As measured, Mo3Al (Pm-3n) has a = 4.95 Å (A15). At the DFT-r2SCAN level, Mo3Al (space group Pm-3n) shows a lattice parameter a of 4.952 Å.
According to DFT-r2SCAN, Zn/Hf co-doped rocksalt AlN with 25% Zn and 25% Hf on the cation sites (stress-free, one quasi-random Al24Zn12Hf12N48 cell) (remark: not checked against measurements) has a lattice parameter a of 4.283 Å.
At the DFT-r2SCAN level, rock salt GaN with compensating vacancies on 2.08% of the cation sites and compensating vacancies on 2.08% of the N sites (stress-free, Ga47N47 cell) shows a lattice parameter a of 4.230 Å.
At the DFT (LDA) level, wurtzite GaN with Y on 16.7% of the cation sites ((0001) film at -2% biaxial strain, one quasi-random Ga40Y8N48 cell) (remark: not checked against measurements) shows a lattice parameter a of 3.192 Å and a cell parameter c of 5.290 Å.